atomic hydrogen on Rh(211) at a preadsorbed hfac coverage of 2.2 nm⁻², 1.78 nm² cell, hfac: hexafluoroacetylacetonate; optB88-vdW//rev-vdW-DF2 (remark: the same calculation in rev-vdW-DF2 missed its lab check on clean surfaces; the layer rearranges into a lower form than its reference; the search may have missed a lower arrangement of the layer; the clean surface's cell may differ in width); weakening of adsorption relative to the clean surface (positive if weaker): 0.12 eV
TaF5 adsorbed on Si-terminated TaSi2(10-12) precovered with 7.9 Cl per nm², 1.53 nm² cell; r2SCAN+rVV10//rev-vdW-DF2 (remark: the same calculation in rev-vdW-DF2 missed its lab check on clean surfaces; the surface itself rearranges; the layer rearranges into a lower form than its reference; may include a further rebuilding of the surface; it binds differently on the clean surface); weakening of adsorption relative to the clean surface (positive if weaker): 0.33 eV
CH2OH on Ir(211) with 1.6 preadsorbed MeCp ligands per nm², 1.82 nm² cell; optB88-vdW//rev-vdW-DF2 (remark: the same calculation in rev-vdW-DF2 missed its lab check on clean surfaces; an adsorbed state may be short-lived; the clean surface's cell may differ in width); weakening of adsorption relative to the clean surface (positive if weaker): 0.23 eV
CO-precovered Mo(110) (9.1 CO per nm²) with adsorbed Mo(CH2CHCH2)4, 1.75 nm² cell; RPBE//rev-vdW-DF2 (remark: the same calculation in rev-vdW-DF2 missed its lab check on clean surfaces; includes a transfer of charge that depends on the cell, and is probably overstated; it binds differently on the clean surface); weakening of adsorption relative to the clean surface (positive if weaker): 0.17 eV
Al(CH3)3 adsorbed on Ru(0001) precovered with 11.8 F per nm², 1.02 nm² cell; r2SCAN+rVV10//rev-vdW-DF2 (remark: the same calculation in rev-vdW-DF2 missed its lab check on clean surfaces; it may split as it lands; an adsorbed state may be short-lived; it binds differently on the clean surface); weakening of adsorption relative to the clean surface (positive if weaker): 0.14 eV